With one-shot HSE06 on r2SCAN+rVV10 orbitals and geometries, we obtain for an M-phase (P21/c) HfO₂ (001) film with 6 layers of metal ions and vacuum on both sides (2×1 cell, bare, doped with 2 La for Hf and 1 O vacancy per 53 Å² cell, dopants in the second cation layer) (remark: the same calculation in r2SCAN+rVV10 missed its lab check; the doped film is only metastable with the dopants in the middle) a ΔE_seg referenced to the film's central layers (negative if exothermic) of -0.388 eV per La.
With r2SCAN, we obtain for Pt_Al in wurtzite AlN (space group No. 186) (uncharged, 3 unpaired e⁻) an on-site IFC of Pt (softest axis) of 10.8 eV/Å², an intermediate principal value of the onsite force-constant tensor Φii of the platinum atom of 10.8 eV/Å² and an on-site IFC of Pt (stiffest axis) of 11.2 eV/Å².
Calculations on N₂H₄ adsorbed on H-terminated Si(100)-(2×1) with one H per dimer atom (undissociated, 0.85 molecules/nm²) with r2SCAN+rVV10 yield a shortest nonbonded H···H distance between adsorbate and surface of 2.19 angstrom, a largest N-H bond length change, adsorbed minus free molecule of 0.006 angstrom and a maximum change in N–N bond length upon adsorption of -0.002 angstrom.
With ωB97X-D3(BJ), we obtain for the gas-phase reaction Mo(CO)5 + Si(OH)(OSiH3)3 → MoH(OSi(OSiH3)3)(CO)5 (second reactant: a molecular model of a lone silanol; surface modeled: silica) (remark: the product's new H bridges the metal and a ligand's carbon) a hydrogen–oxygen distance across the broken bond in the product of 2.59 angstrom, a Mayer bond order of the broken H-O bond in the product of 0.02, a Mo–H internuclear separation for the product's new bond of 1.79 angstrom, a Mayer bond order of the new Mo-H bond in the product of 0.53, a Mo–O internuclear separation for the product's new bond of 2.08 angstrom and a Mayer bond order of the new Mo-O bond in the product of 0.58.
Calculations on F_P in zincblende InP (neutral, F relaxed off-center, resembling a vacancy-interstitial pair) with HSE06 (partly with r2SCAN force constants) + T-matrix and Boltzmann transport (remark: the same calculation in r2SCAN missed its lab check; rough, as an atom is too loosely held to be harmonic) yield a defect concentration for a 10% reduction in lattice thermal conductivity at room temperature of 6.3e+17 per cm³ and a defect concentration for a 50% reduction in lattice thermal conductivity at room temperature of 1.2e+19 per cm³.
With r2SCAN+rVV10, we obtain for ethyl alcohol adsorbed on an uncovered nickel (111) surface (undissociated, 1.20 molecules/nm²) (remark: this method missed its lab check) an electronic adsorption energy ΔE_ads, exothermic negative of -0.83 eV.
With ωB97X-D3(BJ), we obtain for gaseous OsF⁺ (quintet, cation of: osmium monofluoride) a Hirshfeld charge on Os of 1.07 e, a Hirshfeld charge on F of -0.07 e, a Hirshfeld spin density on Os of 3.73 and a Hirshfeld spin density on F of 0.27.
Calculations on CeO₂ (space group No. 225) (fluorite structure, (001)[110] shear, other stress components relaxed) with r2SCAN yield an initial shear modulus of 55 GPa.